DFT results

- HfPdIn (#189), (10-10) facet, 19.7 Å thin film: PBEsol electronic density of states near the Fermi level (within about 0.2 eV) 0.670 states/eV per atom
- YbNi2P2 (#139), (100) facet, 11.5 Å thin film: PBEsol (remark: doubtful) electronic density of states near the Fermi level (within about 0.2 eV) 1.123 states/eV per atom
- Ca4Ga2Al (#166), (0001) facet, 16.7 Å thin film: PBEsol electronic density of states near the Fermi level (within about 0.2 eV) 0.564 states/eV per atom
- α-NbPt3, (100) facet, 6.8 Å thin film: HSE06 electronic density of states near the Fermi level (within about 0.2 eV) 0.291 states/eV per atom
- La3AuGa2 (#123), (110) facet, 5.3 Å thin film: rMS-RPBEl electronic density of states near the Fermi level (within about 0.2 eV) 1.196 states/eV per atom
- CrRh3, slab model of the (100) surface, thickness ~8 Å, V replacing the outermost Cr atoms: PBEsol electronic density of states near the Fermi level (within about 0.2 eV) 1.339 states/eV per atom, spin polarization ratio near the Fermi energy 11.85 %, max. atomic spin moment m_s 1.321 Bohr magnetons
- NbW2Mo (#225): r²SCAN electronic density of states near the Fermi level (within about 0.2 eV) 0.377 states/eV per atom, mean carrier speed at the Fermi energy 8.045 10⁵ m/s
- V5Pd (C2/m): PBEsol electronic density of states near the Fermi level (within about 0.2 eV) 0.915 states/eV per atom, G_H 71.97 GPa, Young's modulus (Voigt–Reuss–Hill average) 193.6 GPa, Voigt-Reuss-Hill Poisson ratio ν_VRH 0.345, polycrystalline longitudinal sound velocity 6.332 km s⁻¹, v_t (polycrystal) 3.079 km s⁻¹
- Zr2PtSi2Ge, (100) film, about 8 Å thick (on the ordered crystal's own axes), with Sn for the outermost Ge: r²SCAN electronic density of states near the Fermi level (within about 0.2 eV) 0.493 states/eV per atom
- Sc3AsS2 (P-3m1): optB86b-vdW electronic density of states near the Fermi level (within about 0.2 eV) 0.468 states/eV per atom
- rock-salt AgF (Fm-3m): r²SCAN electronic density of states near the Fermi level (within about 0.2 eV) 0.510 states/eV per atom, mean carrier speed at the Fermi energy 1.585 10⁵ m/s
- L12 NbRu3: LDA electronic density of states near the Fermi level (within about 0.2 eV) 1.095 states/eV per atom, mean carrier speed at the Fermi energy 4.883 10⁵ m/s
- LaPd2Ga2 (#129): OFR2 electronic density of states near the Fermi level (within about 0.2 eV) 0.709 states/eV per atom
- Rh3NiGa2 (P-3m1), (11-20) surface, 4.2 Å film: r²SCAN (remark: doubtful) electronic density of states near the Fermi level (within about 0.2 eV) 0.679 states/eV per atom
- Hf6CuAs2 (P-62m), (10-10) surface, 19.0 Å film: PBEsol electronic density of states near the Fermi level (within about 0.2 eV) 0.821 states/eV per atom
- RhPdGa (#107): HSE06 electronic density of states near the Fermi level (within about 0.2 eV) 0.391 states/eV per atom, mean carrier speed at the Fermi energy 7.564 10⁵ m/s
- LaAg3Al (#107): HSEsol electronic density of states near the Fermi level (within about 0.2 eV) 0.629 states/eV per atom
- Fe2RhAu, (100) film, about 8 Å thick ({110} on the underlying tetragonal axes): r²SCAN electronic density of states near the Fermi level (within about 0.2 eV) 0.774 states/eV per atom, spin polarization ratio near the Fermi energy -68.88 %, max. atomic spin moment m_s 3.271 Bohr magnetons
- Rh2B (Pnma), (010) surface, 7.5 Å film: vdW-DF-cx electronic density of states near the Fermi level (within about 0.2 eV) 1.062 states/eV per atom
- V8AlGe2 (#12), (001) facet, 5.6 Å thin film: r2SCAN+D3(BJ)-ATM electronic density of states near the Fermi level (within about 0.2 eV) 1.133 states/eV per atom
- SrMnSb2 (#129), (100) facet, 8.7 Å thin film: HSE06 (remark: not the ground state) electronic density of states near the Fermi level (within about 0.2 eV) 0.258 states/eV per atom, spin polarization ratio near the Fermi energy 66.18 %, max. atomic spin moment m_s 3.975 Bohr magnetons
- HgSnBi2 (R-3m), (11-20) surface, 6.6 Å film: r2SCAN+rVV10 (remark: doubtful) electronic density of states near the Fermi level (within about 0.2 eV) 0.428 states/eV per atom
- MnFe6Ge6 (#191), (10-11) facet, 11.3 Å thin film: r²SCAN electronic density of states near the Fermi level (within about 0.2 eV) 0.469 states/eV per atom, spin polarization ratio near the Fermi energy -23.36 %, max. atomic spin moment m_s 4.039 Bohr magnetons
- tetragonal CePdAl3: PBEsol electronic density of states near the Fermi level (within about 0.2 eV) 1.796 states/eV per atom, G_H 45.92 GPa, Young's modulus (Voigt–Reuss–Hill average) 118.9 GPa, C11 148.5 GPa, C12 58.24 GPa, C13 76.10 GPa
- ScAuZnAl (#216), (110) facet, 6.8 Å thin film: optB88-vdW electronic density of states near the Fermi level (within about 0.2 eV) 0.609 states/eV per atom
- LaCu2P2 (#139): r²SCAN electronic density of states near the Fermi level (within about 0.2 eV) 0.318 states/eV per atom
- Au3In5Sn, (010) film, about 14 Å thick ({110} on the underlying cubic axes), with Al for the outermost In: r²SCAN electronic density of states near the Fermi level (within about 0.2 eV) 0.373 states/eV per atom
- Nb4Ru (#12), (100) facet, 12.9 Å thin film: HSE03+SOC electronic density of states near the Fermi level (within about 0.2 eV) 0.790 states/eV per atom
- LaTa2Fe3 (#123): HSE06 electronic density of states near the Fermi level (within about 0.2 eV) 0.524 states/eV per atom
- CaInN, (100) film, about 11 Å thick (on the ordered crystal's own axes), with Hg for the outermost In: HISS electronic density of states near the Fermi level (within about 0.2 eV) 0.237 states/eV per atom
- Sc3Sb2S (#164): HSEsol+SOC electronic density of states near the Fermi level (within about 0.2 eV) 0.268 states/eV per atom
- IrNiCu2 (#99): MGGAC electronic density of states near the Fermi level (within about 0.2 eV) 0.963 states/eV per atom, mean carrier speed at the Fermi energy 2.842 10⁵ m/s